Calculated properties

ordered Sn0.25Ge0.75(100) (space group P2/m) (H-terminated 6.8 Å slab) was studied in r2SCAN (remark: doubtful: a label or description may not fit the structure that was computed), where its E_vac − E_CBM equals 4.25 eV.
Ga2Al2BAs5(11-20) (space group R3m) (3.9 Å slab) was studied in HISS, where its E_vac − E_CBM equals 3.59 eV.
ordered Ba0.25Ca0.75Se(110) (space group P4/mmm) (9.2 Å slab) was studied in HSEsol, where its E_vac − E_CBM equals 2.03 eV.
Within PBEsol, ordered CdS0.5Se0.5(110) (space group I-42d) (6.3 Å slab) is found to have an E_vac − E_CBM of 4.13 eV.